r²SCAN gives the Ru(0001)/β-Si₃N₄(0001) CSL heterointerface containing Zn (most stable site, one solute atom per 1.58 nm², matched at 25:3 surface cells, rotated by 30°, Si3N4 strained by 2.6% and 2.6%) (remark: an idealized interface, with no sites tried inside the Si3N4) a closest Zn-Ru separation at the solute atom of 2.61 Å, a closest Zn-N separation at the solute atom of 3.09 Å, an atoms-in-molecules (AIM) charge of the Zn solute atom of 0.38 e and a Voronoi atomic volume of segregated Zn of 15.5 Å^3.